{"formula": "ZnThPN", "sg": "R3̄m", "xc": "PBEsol, of the electrons alone, at long wavelengths", "index of refraction": 3.389, "birefringence δ": 0.028}